First-principles data

ScInAl2N4 (space group R-3m)
functional: r²SCAN
computed largest Eg near the Fermi energy: 1.797 eV
computed energy gap between occupied and unoccupied states: 1.797 eV

Ag2H2F5 (space group Immm)
functional: HSE
computed bandgap: 0.00 eV

V3Cr(110) (space group P4/mmm), slab thickness = 6.2 Å
functional: SG4
remark: doubtful: it includes the strain energy of another functional's geometry
E_surf: 3.04 J m-2

SrVP2O8 (space group C2/m), neutral Vac_{Sr}, supercell of 48 atoms
functional: HSE
computed energy gap between occupied and unoccupied states: 1.171 eV
cell spin magnetic moment: 2 μB
largest single-site spin moment (m_max): 0.829 μB

CaRu2P2 (space group I4/mmm), Mg_{Ca}, substitution level 1/5
functional: TM
average DOS within approximately ±0.4 eV of the Fermi level: 0.319 states/eV per atom

Ga4AlP2As3 (space group Imm2), Te_{As} (site 2 of 3), substitution level 1/15
functional: r²SCAN
remark: doubtful
substitution energy E_sub: 1.39 eV

zirconium pyrophosphate(001) (space group Pnnm), slab thickness = 10.9 Å
functional: TASK
E_vac − E_CBM: 4.58 eV

ScPdCuSn (space group F-43m), Si_{Sn}, substitution level 1/8
functional: HISS
average DOS within approximately ±0.4 eV of the Fermi level: 0.223 states/eV per atom

HfFeIrGa(110) (space group F-43m), slab thickness = 8.7 Å
functional: r²SCAN
net magnetization: 0.49 μ_B/atom

KAgF6 (space group R-3m)
functional: LDA
bulk modulus: 40 GPa

magnesium sesquicarbide(010) (space group C2/m), slab thickness = 11.6 Å
functional: HSE
computed bandgap: 2.47 eV

La2Mo2C3(010) (space group C2/m), slab thickness = 8.6 Å
functional: vdW-DF-cx
remark: doubtful: it includes the strain energy of another functional's geometry
E_surf: 1.99 J m-2

MgAl2Se3S (space group Cm)
functional: TM
me*: 0.31 mₑ

Sc2Cu2Bi (space group P4/mbm)
functional: GGA-PBEsol
average DOS within approximately ±0.2 eV of the Fermi level: 0.416 states/eV per atom
GH: 45.22 GPa
Hill-averaged Young's modulus: 116.2 GPa
second-order elastic constant C11: 158.1 GPa
second-order elastic constant C12: 58.40 GPa
second-order elastic constant C13: 65.31 GPa

wurtzite MgSe (space group P63mc), Co substituting for Mg, 1 in 24
functional: r²SCAN
cell spin magnetic moment: 3 μB
largest single-site spin moment (m_max): 2.495 μB

Ag3Rh3Co6Al4 (space group Cm)
functional: GGA-PBEsol
ρ_calc: 8.740 g cm⁻³
average distance from each atom to its closest neighbor: 2.458 Å
lattice parameter a: 10.29 Å
lattice parameter b: 7.747 Å
c: 6.984 Å
β (conventional cell): 131.7 deg

fluorite-type radium fluoride(111), slab thickness = 11.0 Å
functional: r²SCAN
computed bandgap: 6.38 eV

ordered Zn0.5Cd0.5S (space group Pm)
functional: SCAN+rVV10
remark: doubtful: it includes the strain energy of another functional's geometry
formation energy referenced to the R3m phases of CdS and ZnS: 14.43 meV atom⁻¹

AlGaSSe2 (space group Cc)
functional: LAK
computed bandgap: 2.49 eV

CoNi2Al4(0001) (space group R-3m), slab thickness = 19.4 Å
functional: HISS
E_vac − EF: 4.38 eV

H4NBr phase III, isolated sheet, 1-layer
functional: LDA
E_vac − E_CBM: 2.54 eV

Ti3W (space group Cmcm), (001) surface, 8.8 Å film
functional: HSE12s
remark: doubtful: it includes the strain energy of another functional's geometry
E_surf: 2.13 J m-2

Fr3FeF6(110) (space group Fm-3m), slab thickness = 10.1 Å
functional: r2SCAN+rVV10
E_vac − E_CBM: 3.23 eV

Ti4Nb3Pd (space group Pmmm), neutral Ti-on-Nb antisite (8-fold site), 32-atom cell
functional: HSE
average DOS within approximately ±0.4 eV of the Fermi level: 1.069 states/eV per atom